formula & system & functional & remark & result \\
\hline
gaseous FeCpMe(CO)2 & name: dicarbonyl(cyclopentadienyl)(methyl)iron & ωB97M-V//ωB97X-D3(BJ) & - & proportion of Fe 3d character in the vertically ionised molecular orbital 82 %; proportion of C 2p character in the vertically ionised molecular orbital 11 %; root-mean-square radius of the orbital emptied on vertical ionisation 1.2 Å \\
gaseous Fe(CO)3(PF3) & name: tricarbonyl(trifluorophosphine)iron & ωB97M-V//ωB97X-D3(BJ) & a ground state's spin is unsure & proportion of Fe 3d character in the vertically ionised molecular orbital 53 %; proportion of C 2p character in the vertically ionised molecular orbital 16 %; proportion of O 2p character in the vertically ionised molecular orbital 8 %; proportion of C 2s character in the vertically ionised molecular orbital 6 %; proportion of Fe 4s character in the vertically ionised molecular orbital 5 %; fraction of the vertically ionized orbital outside the occupied free-atom shells 4 % \\